CrPtTe2 (P-3m1) | PET-OMat-S (machine-learned potential) | c44 10.02 GPa | Poisson's ratio (Hill) 0.415 | aggregate compressional wave velocity VP 3.199 km s⁻¹ | polycrystalline transverse sound velocity 1.222 km s⁻¹ | Debye temperature (elastic) 147.5 K
ScInGaAlO6 (R3) | PBEsol | c44 86.44 GPa | largest normal-mode wavenumber at the simulation cell's Brillouin-zone center 666.5 cm⁻¹ | ΔH_mix relative to ScIn2AlO6 (R3) and ScGa2AlO6 (R3) 23.41 meV atom⁻¹ | Poisson's ratio (Hill) 0.302 | aggregate compressional wave velocity VP 7.610 km s⁻¹ | polycrystalline transverse sound velocity 4.054 km s⁻¹
chalcopyrite CdSiAs2 (I-42d) | PBE | c44 41.89 GPa | Poisson's ratio (Hill) 0.276 | aggregate compressional wave velocity VP 4.557 km s⁻¹ | polycrystalline transverse sound velocity 2.534 km s⁻¹ | Debye temperature (elastic) 287.4 K
TaNbC (P3m1) | PET-OMAD-S (machine-learned potential) | c44 65.83 GPa
chalcopyrite CuAlSe2 | r2SCAN | c44 43.33 GPa | Poisson's ratio (Hill) 0.309 | aggregate compressional wave velocity VP 4.887 km s⁻¹ | polycrystalline transverse sound velocity 2.570 km s⁻¹ | Debye temperature (elastic) 307.1 K
ordered SnS1.25Se0.75 (P3m1) | MACE-MPA-0+D3(BJ) (machine-learned potential) | c44 10.76 GPa | Poisson's ratio (Hill) 0.240
ZrSiC2 (P63mc) | PET-MAD-S 1.6 (machine-learned potential) | c44 38.54 GPa | Poisson's ratio (Hill) 0.309 | aggregate compressional wave velocity VP 7.477 km s⁻¹ | polycrystalline transverse sound velocity 3.927 km s⁻¹ | Debye temperature (elastic) 550.4 K
Y3Sc2AlN6 (P3m1) | MACE-MPA-0 (machine-learned potential) | c44 115.0 GPa | Poisson's ratio (Hill) 0.241
ZnGeBr6 (R3) | PET-MAD-S 1.6+D3(BJ) (machine-learned potential) | c44 5.01 GPa | Poisson's ratio (Hill) 0.272
ZrAs2S6 (P42/m) | PET-OMAD-S (machine-learned potential) | c44 4.67 GPa | largest normal-mode wavenumber at the simulation cell's Brillouin-zone center 459.5 cm⁻¹ | Poisson's ratio (Hill) 0.275 | aggregate compressional wave velocity VP 2.893 km s⁻¹ | polycrystalline transverse sound velocity 1.611 km s⁻¹ | Debye temperature (elastic) 177.9 K
WMoC (I-4m2) | PET-MAD-S 1.6 (machine-learned potential) | c44 108.6 GPa | Poisson's ratio (Hill) 0.295 | aggregate compressional wave velocity VP 6.112 km s⁻¹ | polycrystalline transverse sound velocity 3.295 km s⁻¹ | Debye temperature (elastic) 472.8 K
Hg2Zn3S4Se (R3m) | PET-MAD-S 1.6 (machine-learned potential) | c44 18.87 GPa | Poisson's ratio (Hill) 0.343 | aggregate compressional wave velocity VP 3.957 km s⁻¹ | polycrystalline transverse sound velocity 1.935 km s⁻¹ | Debye temperature (elastic) 228.6 K
Ge5SiN8 (I-4) | PET-MAD-S 1.6 (machine-learned potential) | c44 171.4 GPa | Poisson's ratio (Hill) 0.273 | HV (empirical estimate) 17.75 GPa
MgZnSnGeO6 (R3) | SevenNet-0 (machine-learned potential) | c44 36.23 GPa | largest normal-mode wavenumber at the simulation cell's Brillouin-zone center 616.9 cm⁻¹ | ΔH_mix relative to MgZnSn2O6 (R3) and MgZnGe2O6 (R3) 8.134 meV atom⁻¹ | Poisson's ratio (Hill) 0.331 | aggregate compressional wave velocity VP 6.138 km s⁻¹ | polycrystalline transverse sound velocity 3.088 km s⁻¹
NiCuAl (I4mm) | PET-OMat-S (machine-learned potential) | c44 103.3 GPa | Poisson's ratio (Hill) 0.377
CrFeTe2 (P-3m1) | SevenNet-l3i5 (machine-learned potential) | c44 31.50 GPa
KRbZrF6 (P-3m1) | PET-MAD-S 1.6 (machine-learned potential) | c44 15.53 GPa | largest normal-mode wavenumber at the simulation cell's Brillouin-zone center 572.9 cm⁻¹ | Poisson's ratio (Hill) 0.269 | aggregate compressional wave velocity VP 3.720 km s⁻¹ | polycrystalline transverse sound velocity 2.093 km s⁻¹ | Debye temperature (elastic) 272.5 K
HfTaN2 (P-6m2) | PET-OMAD-S (machine-learned potential) | c44 135.5 GPa
NbWC (P3m1) | MACE-MPA-0 (machine-learned potential) | c44 43.90 GPa | Poisson's ratio (Hill) 0.377 | aggregate compressional wave velocity VP 5.225 km s⁻¹ | polycrystalline transverse sound velocity 2.326 km s⁻¹ | Debye temperature (elastic) 331.1 K
TaW2N3 (P-6m2) | PET-OMat-S (machine-learned potential) | c44 107.2 GPa
CoNi2Cu (P4mm) | EAM (force field) | c44 109.8 GPa | Poisson's ratio (Hill) 0.301 | aggregate compressional wave velocity VP 5.436 km s⁻¹ | polycrystalline transverse sound velocity 2.899 km s⁻¹ | Debye temperature (elastic) 431.4 K
PdNi2 (P-3m1) | MACE-MPA-0 (machine-learned potential) | c44 73.08 GPa | Poisson's ratio (Hill) 0.316 | aggregate compressional wave velocity VP 5.473 km s⁻¹ | polycrystalline transverse sound velocity 2.837 km s⁻¹ | Debye temperature (elastic) 406.0 K
Hf8C5 (R-3m) | MACE-MPA-0 (machine-learned potential) | c44 78.09 GPa
PbSnSSe (R3m) | PET-OMat-S (machine-learned potential) | c44 12.24 GPa | Poisson's ratio (Hill) 0.333 | aggregate compressional wave velocity VP 2.898 km s⁻¹ | polycrystalline transverse sound velocity 1.451 km s⁻¹ | Debye temperature (elastic) 160.5 K